Calculations on orthorhombic Ni4In in No. 74 with r2SCAN+rVV10 yield a mean atomic volume of 12 A^3/atom.

With optB88-vdW, we obtain for M'-YTaO4 in No. 13 (sheared by +3.6% between the [010] and [001] axes) a m_e* of 1.73 mₑ.

Calculations on monoclinic PbHgTe2 in No. 12 with r2SCAN meta-GGA yield a mean atomic volume of 32 A^3/atom.

With DFT (PBEsol), we obtain for orthorhombic PtCo3Al in No. 44 a polycrystalline longitudinal sound velocity of 5.434 km/s, a transverse elastic wave velocity in the polycrystal of 2.778 km/s and an elastic Debye temperature θ_D of 405.1 K.